Computed values

Formula	Space group	Case	Method	E_vac − E_F [eV]
Zn3PdY3Si2(10-10) slab	P-62m, no. 189	5.9-Å-thick slab	HLE17	3.4
Sc3InN4	Pmmn	(100) surface, 8.0 Å film	r²SCAN+D3(BJ)-ATM+SOC	3.7
AlZn5Sr6(100) slab	Cmmm, no. 65	8.1-Å-thick slab	r²SCAN+D3(BJ)-ATM	2.8
Pt2HfMgSr(100) slab	I-4m2, no. 119	6.5-Å-thick slab	HISS+SOC	3.5